Simulation summary

1. HfZrO4 (Pc), Ti on Hf's site next to Y on Hf's site, polar orthorhombic phase, Hf and Zr in alternate (001) planes, charge -1, atom: Ti with 7 O at 1.82 to 2.50 Å, part of the defect: HSE06 ΔSCF on r²SCAN geometries (remark: such values missed their lab check, which had only other elements) Ti 2p BE shift referenced to the titanium-on-hafnium defect with charge 0 -0.28 eV
2. monoclinic ZrO2, germanium–titanium complex (GeZr–TiZr), charge 0, atom: Ti with 6 O at 1.84 to 2.31 Å, part of the defect: PBEsol ΔSCF on r²SCAN geometries (remark: such values missed their lab check, which had only other elements) Ti 2p BE shift referenced to the titanium-on-zirconium defect with charge 0 -0.12 eV